TiNbPt14 (P4/mmm) by r2SCAN → average atomic basin volume of titanium from Bader analysis 8.6 Å^3, average atomic basin volume of niobium from Bader analysis 11.1 Å^3, average atomic basin volume of platinum from Bader analysis 16.1 Å^3
La8CoIr2 (C2/m) by r2SCAN → D(E_F) with spin-orbit interaction 0.82 per eV per atom, cohesion energy calculated with SO coupling 4.73 eV atom⁻¹
Ti2CTe2 (P-3m1) by r2SCAN+rVV10 → PDOS(E_F) of titanium 3d orbitals per eV per atom of Ti 1.16, PDOS(E_F) of carbon 2p orbitals per eV per atom of C 0.23, PDOS(E_F) of tellurium 5s orbitals per eV per atom of Te 0.009, PDOS(E_F) of tellurium 5p orbitals per eV per atom of Te 0.76
V6ZnGa2 (P-1) by r2SCAN → PDOS(E_F) of vanadium 3d orbitals per eV per atom of V 0.68, PDOS(E_F) of zinc 3d orbitals per eV per atom of Zn 0.020, PDOS(E_F) of gallium 4s orbitals per eV per atom of Ga 0.014, PDOS(E_F) of gallium 4p orbitals per eV per atom of Ga 0.12